Simulation summary

[HSE06 hybrid DFT] MgBe5S2Te4 [P3m1, no. 156]: lowest optical phonon at the zone centre (negative if imaginary) = 32.42 cm⁻¹
[HSE06 hybrid DFT] Cu3Au-type MnNi3, under uniaxial strain of +1% in the [110] direction: lowest optical phonon at the zone centre (negative if imaginary) = 200.7 cm⁻¹
[r2SCAN meta-GGA] In2Al2P3As [P-4m2], -1.5% uniaxial strain along [110]: lowest optical phonon at the zone centre (negative if imaginary) = 52.71 cm⁻¹
[GGA-PBEsol] InAl3P3As [Pmm2, no. 25], at a pressure of 4.5 GPa: lowest optical phonon at the zone centre (negative if imaginary) = 65.79 cm⁻¹, mean electronic relative permittivity = 9.027, long-wavelength refractive index (mean over directions) = 3.004